La-Mg-Ag compound LaMg2Ag4 (space group I4/mmm)
functional: HSE12s
remark: doubtful
D(E) averaged from about 0.2 eV below to about 0.2 eV above E_F: 0.493 states/eV per atom

strontium lead copper phosphide (SrPbCu2P2) (space group P-3m1), same cell size and shape as SrPbCu2As2
functional: r2SCAN meta-GGA
D(E) averaged from about 0.2 eV below to about 0.2 eV above E_F: 0.161 states/eV per atom

Ta-Pt compound Ta5Pt (space group C2/m), +0.75% equibiaxial strain in (100)
functional: DFT (PBEsol)
D(E) averaged from about 0.2 eV below to about 0.2 eV above E_F: 0.671 states/eV per atom
energy relative to the unstrained structure: 1.859 meV atom⁻¹
mean in-plane normal stress in the tension-positive convention: 2.211 GPa

ordered Pd4Te0.5S0.5 (space group P-4), -0.8% equibiaxial strain in (001)
functional: DFT (PBEsol)
D(E) averaged from about 0.2 eV below to about 0.2 eV above E_F: 0.459 states/eV per atom
energy relative to the unstrained structure: 0.905 meV atom⁻¹
mean in-plane normal stress in the tension-positive convention: -1.115 GPa

Ti-Zn-Al compound Ti3Zn2Al (space group Cmmm)
functional: DFT (PBEsol)
D(E) averaged from about 0.2 eV below to about 0.2 eV above E_F: 0.976 states/eV per atom
Hill shear modulus: 50.75 GPa
E_VRH: 133.6 GPa
Poisson's ratio (Voigt–Reuss–Hill average): 0.316
polycrystalline longitudinal sound velocity: 5.848 km s⁻¹
polycrystalline shear wave velocity: 3.033 km s⁻¹

MoPtAl2 (space group P4/mmm)
functional: TM
D(E) averaged from about 0.2 eV below to about 0.2 eV above E_F: 0.660 states/eV per atom
average Fermi velocity: 3.595 10⁵ m/s

Cu3Au-type MnNi3, uniaxially strained by +1% along [110]
functional: HSE06 hybrid DFT
D(E) averaged from about 0.2 eV below to about 0.2 eV above E_F: 0.311 states/eV per atom
spin polarisation near the Fermi level: -23.34 %
maximum spin magnetic moment on a single atom: 3.951 μ_B
energy relative to the unstrained structure: 0.619 meV atom⁻¹
uniaxial stress σ (positive in tension): 1.673 GPa
observed: unstrained MnNi3 (Pm-3m): ordered moment 3.18 μB (powder, for Mn, ordered, W = 0.905, neutron diffraction)

Sc-Ti-Cu compound ScTiCu (space group P4/nmm)
functional: DFT (PBEsol)
D(E) averaged from about 0.2 eV below to about 0.2 eV above E_F: 1.260 states/eV per atom
Hill shear modulus: 39.65 GPa
E_VRH: 104.9 GPa
c11: 140.8 GPa
c12: 58.42 GPa
c13: 88.91 GPa

titanium hafnium molybdenum carbide (TiHf3Mo2C3) (space group P3m1), same cell size and shape as TiNb3Mo2C3
functional: DFT (PBEsol)
D(E) averaged from about 0.2 eV below to about 0.2 eV above E_F: 0.949 states/eV per atom

Hf-Ta-Nb-Ir compound HfTaNbIr (space group F-43m)
functional: DFT (PBEsol)
D(E) averaged from about 0.2 eV below to about 0.2 eV above E_F: 0.792 states/eV per atom
average Fermi velocity: 3.570 10⁵ m/s
Hill shear modulus: 87.40 GPa
E_VRH: 231.4 GPa
c11: 355.8 GPa
c12: 150.4 GPa

NbTi (space group Cmmm)
functional: HSE12
D(E) averaged from about 0.2 eV below to about 0.2 eV above E_F: 1.108 states/eV per atom
average Fermi velocity: 4.534 10⁵ m/s

Ta2NbSb (space group Ama2)
functional: optB88-vdW
D(E) averaged from about 0.2 eV below to about 0.2 eV above E_F: 0.463 states/eV per atom